Calculated properties

When the (100) NiFeSi$_{2}$ surface (space group P2$_{1}$) (13.4 Å thin film) is calculated with PBEsol (remark: doubtful), the electron work function is 4.7 eV.

When Al$_{5}$Cd (space group P2/m) is calculated with PBE, the N(E) within ~0.2 eV of E$_{F}$ is 0.388 states/eV per atom.

When the (110) PdRh surface (space group P4/mmm) (5.8 Å thin film) is calculated with PBEsol, the electron work function is 5.1 eV.

We ran PBE on Sn$_{3}$PbO$_{8}$ (space group Cmmm) and found that its cell parameter a is 6.899 angstrom, its b is 6.924 angstrom, its lattice parameter c is 6.580 angstrom, its density is 7.305 g/cm^3, its mean nearest-neighbor separation is 2.099 angstrom and its minimum distance between any two atoms is 2.081 angstrom.

We ran SevenNet-0+D3(BJ) (machine-learned potential) on the (001) CsI surface (space group Fm$\bar{3}$m) (7.6 Å thin film) and found that its surface energy γ is 0.1 J m-2.

We ran PBEsol on a neutral Hf-on-Zr antisite in Hf3ZrN4 (space group Pm-3m) (32-atom cell) and found that its N(E) within ~0.4 eV of E$_{F}$ is 0.293 states/eV per atom.

When In$_{6}$PNAs$_{2}$Sb$_{2}$ (space group P1) is calculated with MACE-MPA-0 (machine-learned potential), the polycrystalline longitudinal sound velocity is 3.873 km s⁻¹, the shear sound speed (polycrystalline) is 1.976 km s⁻¹ and the Debye temperature from elastic constants is 217.1 K.

When the (11$\bar{2}$0) AlSrGe surface (space group P$\bar{6}$m2) (6.4 Å thin film) is calculated with PBEsol+SOC (remark: doubtful), the electron work function is 3.6 eV.